Cl/Si(100)-(2×1) with Cl-Si-Si-Cl dimers, etch step (*Si)2(*SiCl)CCl + HCl(g) → (*Si)(*SiCl)CHCl + *SiCl (HCl breaking the C-Si back bond; C in place of the reacting Si atom), simulation box with 1.18 nm² in-plane area by rev-vdW-DF2//r2SCAN+rVV10 (remark: not checked against measurements) -> adsorption energy ΔE_ads of the unreacted species (more negative = more strongly bound) -0.16 eV, E_rxn (product minus isolated reactants) -0.16 eV
β-Ga2O3 (C2/m), Ti_Ga defect, Ga_oct site, charge state +1, n_def = 1 × 10²⁰ cm⁻³, scattering by free carriers not included by PBEsol (partly with r2SCAN force constants) + T-matrix and Boltzmann transport (remark: the same calculation in r2SCAN missed its lab check on dopants that give free carriers; the defect's scattering is probably a little low; the change in the bonds probably reaches beyond the atoms calculated) -> mean phonon-defect scattering rate at 1.5 THz (force-constant perturbation only) 0.39 ns⁻¹, mean phonon-defect scattering rate at 2 THz (force-constant perturbation only) 2.0 ns⁻¹, mean phonon-defect scattering rate at 3 THz (force-constant perturbation only) 18 ns⁻¹, mean phonon-defect scattering rate at 4 THz (force-constant perturbation only) 39 ns⁻¹, mean phonon-defect scattering rate at 6 THz (force-constant perturbation only) 28 ns⁻¹